Simulation summary

| Compound | Case | Functional | Remark | Result |
|---|---|---|---|---|
| gaseous Ru(MeCp)(dmpd)⁺ | doublet, cation of: (2,4-dimethylpentadienyl)(methylcyclopentadienyl)ruthenium | ωB97X-D3(BJ) | - | q_Hirshfeld(Ru) 0.47 e; Hirshfeld partial charge of the methylcyclopentadienyl (MeCp) ligand 0.25 e; Hirshfeld charge on the 2,4-dimethylpentadienyl ligand 0.28 e; Hirshfeld ρs(Ru) 0.74; Hirshfeld spin on the C₅H₄Me ligand 0.09; Hirshfeld spin population on the 2,4-dimethylpentadienyl ligand 0.18 |
| yttrium interstitial in amorphous W2N | inserted into the largest voids, then relaxed, average over sites | RPBE on r²SCAN geometries | not checked against measurements; a learned potential made the glass; the glass settled further at some sites | E_sol vs. bulk Y -1.29 eV |
| reaction of adsorbed AlH(CH3)2F with adsorbed TiF3 to give adsorbed Ti(CH3)F3 and adsorbed AlH(CH3)F on Al-terminated γ-TiAl(110) | - | harmonic transition-state theory on r²SCAN+rVV10//rev-vdW-DF2 | the same calculation in rev-vdW-DF2 missed its lab check on barriers; the barrier may be too low, as DFT didn't follow the whole path; the slab's lower magnetic state isn't used | log10 of the site-normalized backward rate constant in s⁻¹ at unit coverages, 300 °C 2.0 |
| pristine ruthenium (0001) substrate | F atom (bonded to Hf) of intact adsorbed HfF4, areal coverage of 0.99 per square nanometer | r²SCAN ΔSCF on r²SCAN+rVV10 geometries | its lab check passed, but had no case like this | F 1s core-level binding energy (CLBE, Fermi-level reference, aligned to one measured peak) 684.33 eV |
| interstitial O in a non-crystalline In-Ga-Zn mixed oxide (In:Ga:Zn = 1:1:2 by moles of metal) | site forming a peroxide in charge state 0, one O bonded to Ga (1.94 Å) and two Zn (1.98 and 2.24 Å), the other to two Zn (2.09 and 2.22 Å) | DD-PBE0 | a learned potential made the glass; not checked against measurements, and a related check on crystals missed; a single hole may be bound too weakly; one site in one model | (0/-) charge transition level below the CBM 1.06 eV; (-/2-) charge transition level below the CBM 2.00 eV; (0/-) charge transition level above the VBM 2.39 eV; (-/2-) charge transition level above the VBM 1.45 eV |
| the reaction TiCl3* → TiCl2* + Cl* on Si-terminated C49-TiSi2(021) (axes a < c < b) | - | rev-vdW-DF2 | this method missed its lab check; the surface itself rearranges | transition-state energy relative to the adsorbed reactant 0.45 eV |
| zinc-blende aluminium arsenide | tungsten dopant on an aluminum site (WAl), charge state +1, 2 unpaired electrons | r2SCAN | - | on-site IFC of W (isotropic) 16.6 eV/Å² |
| Nb_1 on Mo(110) | - | transition-state theory on r²SCAN+rVV10 | this method missed its lab check on barriers | rate constant k_hop(25 °C) per path, easiest direction 37000 s⁻¹; rate constant k_hop(100 °C) per path, easiest direction 1.3e+06 s⁻¹; rate constant k_hop(250 °C) per path, easiest direction 7.2e+07 s⁻¹; rate constant k_hop(400 °C) per path, easiest direction 6.8e+08 s⁻¹ |
| reaction NbBr2(g) + e⁻ → NbBr(g) + Br⁻(g) | - | r²SCAN-D4//ωB97X-D3(BJ) | not checked against measurements | 0 K thermochemical threshold energy 1.01 eV |
| WF6 adsorbed on β-Si3N4(0001) with 6.0 OH and 6.0 NH per nm² | coverage 0.67 per nm², intact | r²SCAN+rVV10 | the surface is metastable, as it has a lower form; a bond of the surface opens | shortest bond length between an W atom of the adsorbate and an O atom of the surface 1.96 angstrom; shortest donor-H-to-acceptor distance in O-H···F hydrogen bonds from the surface 1.76 angstrom; maximum change in W–F bond length upon adsorption 0.190 angstrom |
| a-SiO2 with a surface OH coverage of 4.1 per nm² | tetrakis(dimethylamido)zirconium adsorbed on a full inhibitor layer of (dimethylamino)trimethylsilane (bound by SiMe3(NMe2) + H* → SiC3H9* + C2H7N; 2.8 per nm²), 1.45 nm² supercell, gas pressure 10 Pa | transition-state theory on rev-vdW-DF2//r²SCAN+rVV10 | not checked against measurements; one patch of a glass that a learned potential made; the slab has a lower form; with estimated vibrations | log10 θeq of the intact molecule at 250 °C, neglecting reactions -10.1 |
| Se-site Mn in free-standing 2H-WSe2 single layer | - | rev-vdW-DF2 | - | thermodynamically stable charge state with the Fermi level at mid-gap 0.00 e |